Calculated properties

Task: estimate the transition-state theory on optB88-vdW//r2SCAN+rVV10 result for Mo(CO)6 adsorbed on a full inhibitor layer of octylphosphonic acid (bound by OctPO3H2 + NH2* → PC8H18O3* + NH3; 4.3 per nm²), less one molecule per cell, on a-Si3N4 with an areal density of 4.3 per nm² for NH2 and 4.3 per nm² for NH (simulation cell cross-section 1.16 nm²) (remark: not checked against measurements; one patch of a glass that a learned potential made; the reference layer relaxed to a lower form; the slab has a lower form; with estimated vibrations).
Answer: Arrhenius activation energy of molecular desorption at 250 °C 0.55 eV, lg(k_des/s⁻¹), molecular desorption, T = 150 °C 9.8, lg(k_des/s⁻¹), molecular desorption, T = 250 °C 11.1 and lg(k_des/s⁻¹), molecular desorption, T = 350 °C 11.9

Q: What does transition-state theory on rev-vdW-DF2//r2SCAN+rVV10 give for tetrakis(dimethylamido)hafnium adsorbed on a full inhibitor layer of imidazole (bound by imidazole + OH* → C3H3N2* + H2O; 3.3 per nm²), less one molecule per cell, on amorphous HfO2 with 6.7 OH per nm² (1.19 nm² cell) (remark: not checked against measurements; a better pose may have been missed; one patch of a glass that a learned potential made; with estimated vibrations)?
A: The Arrhenius activation energy of molecular desorption at 250 °C is 0.94 eV, the lg(k_des/s⁻¹), molecular desorption, T = 150 °C is 7.9, the lg(k_des/s⁻¹), molecular desorption, T = 250 °C is 10.0 and the lg(k_des/s⁻¹), molecular desorption, T = 350 °C is 11.5.

Task: estimate the r2SCAN+rVV10 result for tris(acetylacetonato)iridium adsorbed on a full inhibitor layer of (dimethylamino)trimethylsilane (bound by SiMe3(NMe2) → SiC5H14N* + ½ H2; 1.9 per nm²), less one molecule per cell, on clean Ru(0001) surface (simulation cell cross-section 1.57 nm²).
Answer: shortest distance from the molecule's H to the surface's Ru 1.85 Å, shortest distance from the molecule's C to the surface's Ru 2.16 Å, precursor Ir height above the top non-hydrogen atom of the undisturbed layer -0.7 Å and net molecular charge in the adsorbed state (Bader partitioning) -0.70 e

Task: estimate the rev-vdW-DF2//r2SCAN+rVV10 result for the reaction AlMe2(OiPr) → AlC4H10O* + CH3* (AlMe2(OiPr) = isopropoxodimethylaluminium) at a full inhibitor layer of aniline (bound by aniline → C6H6N* + ½ H2; 2.7 per nm²), less one molecule per cell, on clean W(110) surface (simulation cell cross-section 1.48 nm²) (remark: not checked against measurements).
Answer: TS energy relative to separated reactants -1.72 eV, activation barrier relative to the adsorbed state 0.06 eV, ΔE_TS, inhibited minus uninhibited surface, each at its best site 0.83 eV and final-state energy with products adsorbed, relative to reactants at infinite separation -2.06 eV

Task: estimate the rev-vdW-DF2//r2SCAN+rVV10 result for tricarbonyl(trimethylenemethane)ruthenium adsorbed on a full inhibitor layer of (dimethylamino)dimethyl(octyl)silane (bound by SiMe2(nOct)(NMe2) + H* → SiC10H23* + C2H7N; 2.8 per nm²), less one molecule per cell, on a-SiO2 with a surface OH coverage of 4.1 per nm² (simulation cell cross-section 1.45 nm²) (remark: not checked against measurements; one patch of a glass that a learned potential made; the reference layer relaxed to a lower form; the slab has a lower form).
Answer: molecular adsorption energy (negative if bound) -0.62 eV

Q: What does transition-state theory on optB88-vdW//r2SCAN+rVV10 give for RuO4 adsorbed on clean Cu(100) surface (simulation cell cross-section 1.01 nm²) (remark: not checked against measurements)?
A: The Arrhenius activation energy of molecular desorption at 250 °C is 2.70 eV, the lg(k_des/s⁻¹), molecular desorption, T = 150 °C is -16.1, the lg(k_des/s⁻¹), molecular desorption, T = 250 °C is -9.9, the lg(k_des/s⁻¹), molecular desorption, T = 350 °C is -5.8 and the lg(k_des/s⁻¹), molecular desorption, T = 450 °C is -2.8.

Task: estimate the ωB97M-V//r2SCAN+rVV10 result for the reaction O-H* + MoO2Cl2 → O-MoO2Cl* + HCl at a full inhibitor layer of pinacolborane (bound by HBpin + H* → BC6H12O2* + H2; 2.7 per nm²) on a-Al2O3 with a surface OH coverage of 7.2 per nm² (simulation cell cross-section 1.11 nm²) (remark: not checked against measurements; from a constrained structure, not a true saddle; one patch of a glass that a learned potential made; the slab has a lower form).
Answer: TS energy relative to separated reactants 0.40 eV and activation barrier relative to the adsorbed state 1.06 eV

Q: What does r2SCAN+rVV10 give for a full inhibitor layer of (dimethylamino)dimethyl(3,3,3-trifluoropropyl)silane (bound by SiMe2(C2H4CF3)(NMe2) → SiC7H15NF3* + ½ H2) on clean Mo(110) surface (grafting density 2.0 molecules/nm², 1.54 nm² simulation cell)?
A: The work function φ is 3.88 eV.

Q: What does transition-state theory on r2SCAN+rVV10 give for dicarbonyl(cyclopentadienyl)(ethyl)ruthenium adsorbed on a full inhibitor layer of bis(dimethylamino)dimethylsilane (bound by SiMe2(NMe2)2 → SiC4H12N* + C2H6N*; 1.1 per nm²) on bare TiN(100) surface (simulation cell cross-section 1.78 nm²) (remark: not checked against measurements; its electronic state is in doubt; with estimated vibrations)?
A: The Arrhenius activation energy of molecular desorption at 250 °C is 0.87 eV, the log₁₀ of the Arrhenius prefactor for desorption of the intact molecule, in s⁻¹, at 250 °C is 19.0, the lg(k_des/s⁻¹), molecular desorption, T = 150 °C is 8.7, the lg(k_des/s⁻¹), molecular desorption, T = 250 °C is 10.7 and the lg(k_des/s⁻¹), molecular desorption, T = 350 °C is 12.0.

Task: estimate the transition-state theory on optB88-vdW//r2SCAN+rVV10 result for the reaction O-H* + MoCl5 → O-MoCl4* + HCl at a full inhibitor layer of (dimethylamino)trimethylsilane (bound by SiMe3(NMe2) + H* → SiC3H9* + C2H7N; 3.4 per nm²), less one molecule per cell, on Si(100)-(2×1):OH,H (one pair per dimer, OH confined to one side of the dimer row) (A = 1.18 nm², P = 10 Pa) (remark: not checked against measurements; an electron may have moved between the precursor and the surface; its electronic state is in doubt; with estimated vibrations).
Answer: log10 of the net turnover frequency in s⁻¹ at 250 °C, neglecting competing reactions -2.4, log10 of the net turnover frequency in s⁻¹ at 400 °C, neglecting competing reactions -2.2 and log10 of the net turnover frequency in s⁻¹ at 550 °C, neglecting competing reactions -2.0

Task: estimate the optB88-vdW//r2SCAN+rVV10 result for the reaction Hf(NMe2)4 → Hf(NMe2)3* + NMe2* (Hf(NMe2)4 = tetrakis(dimethylamido)hafnium) at a full inhibitor layer of ethanol (bound by EtOH → C2H5O* + ½ H2; 7.8 per nm²) on bare cubic TaN(100), distorted (1.54 nm² cell) (remark: not checked against measurements; a structure isn't fully relaxed; from a constrained structure, not a true saddle; its electronic state is in doubt; the ideal slab's distortion is peculiar to this cell; the inhibitors move aside, over an unknown barrier).
Answer: TS energy relative to separated reactants 4.01 eV, activation barrier relative to the adsorbed state 4.79 eV and ΔE_TS, inhibited minus uninhibited surface, each at its best site 6.85 eV

Task: estimate the transition-state theory on rev-vdW-DF2//r2SCAN+rVV10 result for the reaction [C6H6N]* + Ru(EtCp)2 → EtCp* + [C6H6N]Ru(EtCp) (Ru(EtCp)2 = bis(ethylcyclopentadienyl)ruthenium) at a full inhibitor layer of aniline (bound by aniline + OH* → C6H6N* + H2O; 2.7 per nm²) on amorphous MoO3 surface bearing 4.1 OH groups per square nanometer, a model of the native oxide on Mo metal (A = 1.46 nm², P = 10 Pa) (remark: not checked against measurements; a structure isn't fully relaxed; from a constrained structure, not a true saddle; one patch of a glass that a learned potential made; the product can fall back, so it assumes a further step that takes 1 s; with estimated vibrations).
Answer: log10 of the net turnover frequency in s⁻¹ at 150 °C, neglecting competing reactions -26.6, log10 of the net turnover frequency in s⁻¹ at 250 °C, neglecting competing reactions -21.2 and log10 of the net turnover frequency in s⁻¹ at 350 °C, neglecting competing reactions -17.3